Computed values

## TiIr2Zn in P4/mmm
WC results
ΔEf: -0.64 eV/atom

## tetragonal Ca2MgNBi in P4/mmm
r2SCAN results
lowest zone-center optical phonon frequency (negative if imaginary): 80.41 cm^-1

## tetragonal Sr2Se3 in I41md, at the lattice parameters of Ba2Se3
r2SCAN results
mean nearest-neighbour (NN) spacing: 2.878 Å
mean first-shell distance ⟨R⟩ for the Sr site: 3.548 Å

## triclinic In2HgMgF10 in P-1
DD-r²SCANH results
theoretical band gap Eg: 7.45 eV

## orthorhombic AuPtRhMn in Pmmm
PBEsol results
bulk elastic modulus: 213 GPa

## hcp Ir in P63/mmc
PBEsol results
density of electronic states g(E) within roughly 0.2 eV on either side of the Fermi level: 1.151 states/eV per atom
polycrystalline shear modulus in the Voigt-Reuss-Hill approximation: 161.7 GPa
Hill Young's modulus EH: 425.5 GPa
C11: 663.0 GPa
C12: 225.6 GPa
C13: 254.3 GPa
observed: Ir (Fm-3m): shear modulus = 217 GPa, Young's modulus = 517 GPa

## monoclinic Cd5S3Te2 in C2
r2SCAN results
average electron effective mass: 0.12 mₑ

## monoclinic Nb2Mg3O8 in C2/m, uniaxially strained by -4.5% along [001], zero transverse strain
MACE-MPA-0 (machine-learned potential) results
remark: without LO-TO splitting
ω_max(Γ): 819 cm^-1

## hexagonal InCu in P63/mmc
SevenNet-0 (machine-learned potential) results
remark: without LO-TO splitting
ω_max(Γ): 222 cm^-1

## tetragonal ScAsS in P4/nmm
LAK results
remark: doubtful: it includes the strain energy of another functional's geometry
ΔEf: -1.41 eV/atom

## rhombohedral zinc silicon diarsenide in R3m, P = 3 GPa
r2SCAN results
volume change: -3.832 %

## monoclinic InKRb2I2Br2 in P2/m
r²SCAN0+SOC results
theoretical band gap Eg: 4.50 eV

## Mg4IrPdIn2 in P-6m2, on the lattice of Mg4IrNiIn2
HSE12s results
density of electronic states g(E) within roughly 0.2 eV on either side of the Fermi level: 0.426 states/eV per atom

## tetragonal AlNbHf2 in P4/mmm
PBEsol results
density of electronic states g(E) within roughly 0.2 eV on either side of the Fermi level: 1.183 states/eV per atom
mean magnitude of the group velocity on the Fermi surface: 2.743 10⁵ m/s
polycrystalline shear modulus in the Voigt-Reuss-Hill approximation: 49.26 GPa
Hill Young's modulus EH: 131.2 GPa
C11: 172.2 GPa
C12: 104.5 GPa

## rhombohedral AlGaN2 in R3m, under biaxial strain of -1% in the (10-10) plane
r2SCAN results
total (electronic + ionic) dielectric constant: 8.7

## orthorhombic Mn2CaNAs in Cmcm
optB88-vdW results
net magnetization: 0.00 Bohr magnetons per atom